AlY3 (Pm-3m, cubic)
functional: mBEEF
density of states within about 0.2 eV of the Fermi energy: 1.216 states/eV per atom
average Fermi velocity: 2.995 10⁵ m/s

Co2MgNNi (P4/mmm, tetragonal)
functional: HSE06
remark: doubtful: the cell isn't fully relaxed
density of states within about 0.2 eV of the Fermi energy: 0.140 states/eV per atom
spin polarization near the Fermi level: -47.90 %
largest local spin magnetic moment μ_spin: 1.631 μ_B

B4Ni2Ta (Immm, orthorhombic)
functional: rVV10
density of states within about 0.2 eV of the Fermi energy: 0.392 states/eV per atom

1T-tantalum diselenide, +1% axial strain in the [1-100] direction
functional: r²SCAN+D3(BJ)
density of states within about 0.2 eV of the Fermi energy: 0.526 states/eV per atom
average Fermi velocity: 5.167 10⁵ m/s
strain energy: 0.979 meV per atom
longitudinal stress in uniaxial tension (+) or compression (−): 1.301 GPa

AgGaTiZn (Pmmm, orthorhombic)
functional: LDA
density of states within about 0.2 eV of the Fermi energy: 0.612 states/eV per atom
average Fermi velocity: 4.061 10⁵ m/s

titanium diselenide (TiSe2) (P63mc, hexagonal), (0001)-plane biaxial strain: +1.6%, cell clamped out of plane
functional: LDA
density of states within about 0.2 eV of the Fermi energy: 0.366 states/eV per atom
strain energy: 3.246 meV per atom
⟨σ_∥⟩ (tension positive): 2.134 GPa

Ta4Al (I4/m)
functional: WC
density of states within about 0.2 eV of the Fermi energy: 0.896 states/eV per atom

3R-niobium disulphide, -0.5% biaxial strain parallel to (0001)
functional: HSE06+D3(BJ)
density of states within about 0.2 eV of the Fermi energy: 0.681 states/eV per atom
average Fermi velocity: 3.068 10⁵ m/s
strain energy: 0.903 meV per atom
⟨σ_∥⟩ (tension positive): -1.450 GPa

ordered Zr0.2Ti0.8C (I4/m, tetragonal), keeping the TaTi4C5 lattice
functional: r2SCAN
density of states within about 0.2 eV of the Fermi energy: 0.125 states/eV per atom

TiMo7 (P4/mmm)
functional: WC
density of states within about 0.2 eV of the Fermi energy: 0.522 states/eV per atom

PbSi3CGe3 (Pmm2), +1.2% biaxial strain in the (100) plane
functional: r2SCAN
density of states within about 0.2 eV of the Fermi energy: 0.012 states/eV per atom
strain energy: 3.511 meV per atom
⟨σ_∥⟩ (tension positive): 2.251 GPa

InNb6Ti (Pm-3, cubic)
functional: r2SCAN
density of states within about 0.2 eV of the Fermi energy: 1.176 states/eV per atom